{"formula": "zirconium oxide", "sg": "No. 29", "case": "Bi(Zr) defect", "xc": "DD-RSH-CAM", "distance from the Bi atom to its nearest neighbour, O (charge +1) [Å]": 2.04, "displacement of the Bi atom from the lattice site (charge +1) [Å]": 0.06, "distance from the Bi atom to its nearest neighbour, O (charge -1) [Å]": 2.19, "displacement of the Bi atom from the lattice site (charge -1) [Å]": 0.10}